DFT results

[r²SCAN+rVV10] Rh3MnSb4 [P63/mmc, hexagonal]: ΔE_f = -0.4 eV/atom
[r²SCAN+U] Fe22Zn7O40 [P1, triclinic]: ΔE_f = -1.7 eV/atom
[r²SCAN+rVV10] MgSe2 [R-3m, rhombohedral]: ΔE_f = -0.9 eV/atom
[r²SCAN] AgScC [I4/mmm, tetragonal]: ΔE_f = -0.1 eV/atom
[r²SCAN+rVV10] CoMgSb6 [C2/m, monoclinic]: ΔE_f = -0.1 eV/atom
[r²SCAN] PdTe2 [P63mc, hexagonal]: ΔE_f = -0.3 eV/atom; vs observed: PdTe2 (P-3m1): formation enthalpy = -75.75 kJ/mol, or -0.2617 eV/atom (298.15 K, solution calorimetry)
[r²SCAN] ordered MnNiSb0.5As0.5 [F-43m, cubic]: ΔE_f = -0.4 eV/atom
[r²SCAN+rVV10] In2PbTl2Te3 [I4cm, tetragonal]: ΔE_f = -0.3 eV/atom
[HSE] MnFeGa2Rh4O12 [P-6m2]: ΔE_f = -1.4 eV/atom
[r²SCAN] Ga2NiLi [Fm-3m, cubic]: ΔE_f = -0.4 eV/atom
[r²SCAN+rVV10] LaPO4 [Cmcm, orthorhombic], without spin polarization: ΔE_f = -3.3 eV/atom; vs observed: LaPO4 (monoclinic, P21/c): formation enthalpy = -1912.5 kJ/mol (298 K)
[r²SCAN] Ga3Ge2 [I4/mmm, tetragonal]: ΔE_f = 0.2 eV/atom
[r²SCAN+rVV10] PbTlI3 [Cmcm, orthorhombic]: ΔE_f = -0.7 eV/atom
[r²SCAN] antiperovskite Mg3AsN: ΔE_f = -0.9 eV/atom
[r²SCAN] Ga2RuTi3Ge3 [Pmmm, orthorhombic]: ΔE_f = -0.3 eV/atom
[r²SCAN+rVV10] RuAu2O6 [P21/c, monoclinic]: ΔE_f = -0.4 eV/atom
[r²SCAN+U] Fe2NiSiO6 [Cmcm, orthorhombic]: ΔE_f = -2.0 eV/atom
[HSE] La3AcAl4O12 [R-3c]: ΔE_f = -3.4 eV/atom
[r²SCAN] Sc3O5 [P-6m2, hexagonal]: ΔE_f = -3.3 eV/atom
[r²SCAN+rVV10] Mg2S2O4 [Pna21, orthorhombic]: ΔE_f = -2.0 eV/atom
[r²SCAN] Ba3B19O7 [P21, monoclinic]: ΔE_f = -1.4 eV/atom
[r²SCAN+rVV10] TlCs4Cl6 [P4/mnc, tetragonal]: ΔE_f = -2.0 eV/atom
[r²SCAN] Fe8Ge2Si9 [P4/mmm], no spin: ΔE_f = -0.2 eV/atom
[r²SCAN] TiCr2AlN4 [R-3m, rhombohedral]: ΔE_f = -1.0 eV/atom
[r²SCAN+rVV10] SnLu2O4 [P21/c, monoclinic]: ΔE_f = -3.1 eV/atom
[r²SCAN] InPtSi2 [P4/nmm, tetragonal]: ΔE_f = -0.2 eV/atom
[r²SCAN] Zr2Ge3 [I-4m2, tetragonal]: ΔE_f = -0.7 eV/atom
[r²SCAN+rVV10] In2HgBaTe4 [P4/nbm, tetragonal]: ΔE_f = -0.8 eV/atom
[r²SCAN+rVV10] RhYGe [Pnma, orthorhombic]: ΔE_f = -1.1 eV/atom
[r²SCAN] ScKr2F7 [P4mm, tetragonal]: ΔE_f = -1.7 eV/atom
[r²SCAN+rVV10] CuPdTe3 [P21/m]: ΔE_f = -0.2 eV/atom
[r²SCAN+U] Li4Mn2C3O15 [R3c, rhombohedral]: ΔE_f = -1.5 eV/atom